Calculated properties

Q: What does r²SCAN with the gap of HSE06, with independent particles give for Ga2Al3B3O12 in P21/c, monoclinic?
A: The max. principal optical refractive index extrapolated to zero photon energy is 1.73 and the Wemple–DiDomenico oscillator energy is 14.4 eV.

Q: What does r²SCAN with the gap of HSE06, with independent particles give for LaSiBO5 in Pc, monoclinic?
A: The max. principal optical refractive index extrapolated to zero photon energy is 1.76 and the Wemple–DiDomenico oscillator energy is 12.5 eV.

Task: estimate the r²SCAN with the gap of HSE06, with independent particles result for Lu3Ga2Al3O12 in Ia-3d.
Answer: max. principal optical refractive index extrapolated to zero photon energy 1.85 and Wemple–DiDomenico oscillator energy 12.0 eV

Task: estimate the r²SCAN with the gap of HSE06, with independent particles result for ZrS2 in P-3m1, trigonal (gap: HSE06).
Answer: max. principal optical refractive index extrapolated to zero photon energy 3.07 and Wemple–DiDomenico oscillator energy 4.2 eV

Task: estimate the r²SCAN with the gap of HSE06, with independent particles result for TiSn7O16 in Immm.
Answer: max. principal optical refractive index extrapolated to zero photon energy 2.06 and Wemple–DiDomenico oscillator energy 8.9 eV

Q: What does r²SCAN with the gap of HSE06, with independent particles give for Be2Si3CN4 in Cmc21, orthorhombic?
A: The max. principal optical refractive index extrapolated to zero photon energy is 2.16 and the Wemple–DiDomenico oscillator energy is 10.3 eV.

Q: What does r²SCAN with the gap of HSE06, with independent particles give for Ga4SnO7 in Pmn21?
A: The max. principal optical refractive index extrapolated to zero photon energy is 1.86 and the Wemple–DiDomenico oscillator energy is 8.0 eV.

Task: estimate the r²SCAN with the gap of HSE06, with independent particles result for ScAl(BO3)2 in R-3.
Answer: max. principal optical refractive index extrapolated to zero photon energy 1.79 and Wemple–DiDomenico oscillator energy 12.5 eV

Task: estimate the r²SCAN with the gap of G0W0 from r²SCAN, with independent particles result for BaLaLuTiO6 in Pc, monoclinic (gap: G0W0).
Answer: max. principal optical refractive index extrapolated to zero photon energy 2.08 and Wemple–DiDomenico oscillator energy 9.5 eV

Task: estimate the r²SCAN with the gap of HSE06, with independent particles result for Be2Ga4Sn2SiO14 in P1, triclinic.
Answer: max. principal optical refractive index extrapolated to zero photon energy 1.88 and Wemple–DiDomenico oscillator energy 11.4 eV

Q: What does r²SCAN with the gap of G0W0 from r²SCAN, with independent particles give for HfSiO4 in I41/amd (gap: G0W0)?
A: The max. principal optical refractive index extrapolated to zero photon energy is 1.85 and the Wemple–DiDomenico oscillator energy is 13.4 eV.

Q: What does r²SCAN with the gap of HSE06, with independent particles give for BeGaAlO4 in Pnma, orthorhombic?
A: The max. principal optical refractive index extrapolated to zero photon energy is 1.77 and the Wemple–DiDomenico oscillator energy is 13.2 eV.